Calculations on AgZn2 [P63/mmc] with DFT-r2SCAN (remark: doubtful: the k-mesh, or the interpolation on it, may be too coarse) yield a unit cell dimension a of 5.087 Å and a cell parameter along the c axis of 8.037 Å.

With DFT-r2SCAN, we obtain for lanthanum incorporated on the calcium sublattice in CaPd2Sb [Pnma] (1 out of 8) a unit cell dimension a of 7.678 Å, a b lattice parameter of 7.192 Å, a cell parameter along the c axis of 6.142 Å, a ⟨dNN⟩ (dopant site, 11-fold coordination) of 3.233 Å and a change in average atomic volume of 0.676 %.

With DFT-r2SCAN, we obtain for antimony incorporated on the sulfur sublattice (next to 3 Cd and 1 Hg) in Cd5HgS2Se4 [P3] (8.33% Sb doping) a unit cell dimension a of 7.431 Å, a cell parameter along the c axis of 7.029 Å, a ⟨dNN⟩ (dopant site, 4-fold coordination) of 2.734 Å and a change in average atomic volume of 0.888 %.

Calculations on carbon incorporated on the nitrogen sublattice (site 1 of 4) in Sc6GaN7 [I4/mmm] (2.86% C doping) with DFT-r2SCAN (remark: doubtful: the cells may differ in a second way, such as a distortion that only some of them made, so their differences needn't come from the stated change) yield a unit cell dimension a of 3.175 Å, a cell parameter along the c axis of 31.16 Å, a ⟨dNN⟩ (dopant site, 6-fold coordination) of 2.240 Å and a change in average atomic volume of 0.664 %.

With DFT-r2SCAN, we obtain for La2PdAl2 [C2/m] a unit cell dimension a of 10.89 Å, a b lattice parameter of 4.736 Å and a cell parameter along the c axis of 10.30 Å.

With DFT-r2SCAN, we obtain for Mg substituting for Al in purple plague (AuAl2) [Fm-3m] (3.12% Mg) a unit cell dimension a of 6.022 Å, a ⟨dNN⟩ (dopant site, 4-fold coordination) of 2.672 Å and a change in average atomic volume of 0.521 %.

Calculations on Ca5Pd2 [P-1] with DFT-r2SCAN yield a unit cell dimension a of 6.701 Å, a b lattice parameter of 7.656 Å and a cell parameter along the c axis of 8.926 Å.

Calculations on oxygen incorporated on the fluorine sublattice (next to 1 Au) in CuAuF5 [C2/c] (1 out of 20) with r²SCAN+D3(BJ) yield a unit cell dimension a of 6.755 Å, a b lattice parameter of 8.073 Å, a cell parameter along the c axis of 6.808 Å, a mean distance between the dopant and the closest atom of 1.911 Å and a change in average atomic volume of -1.342 %.